bond-breaking step MoOCl₃* → MoOCl₂* + chlorine adatom on molybdenum (110) with a preadsorbed CO density of 10.7 nm⁻², 1.12 nm² cell / rev-vdW-DF2 (remark: this method missed its lab check on clean surfaces' barriers; the saddle has no imaginary mode on a rigid slab; the top lies below the separated reactants or products) / energy of the transition state relative to the gas-phase reactant: -1.13 eV / energy of the transition state less that on the clean surface, both relative to the gas: 4.03 eV
step H₂O* → OH* + H* on hfac-precovered Ir(111) (1.9 hfac/nm²), 1.61 nm² cell, hfac: hexafluoroacetylacetonate / optB88-vdW//rev-vdW-DF2 (remark: the same calculation in rev-vdW-DF2 missed its lab check on clean surfaces' barriers; the layer rearranges into a higher form than its reference, and a lower one may exist; any barrier to entering the layer is left out) / energy of the transition state relative to the gas-phase reactant: 0.23 eV